Calculated properties

the reaction cyclo[C(C(CH2)2)CCHC(CH3)CHCH]* → cyclo[C(C(CH)(CH2))CCHC(CH3)CHCH]* + H* on Ru(10-15) by RPBE//rev-vdW-DF2 -> intrinsic activation energy of the surface step, from the adsorbed reactant 0.46 eV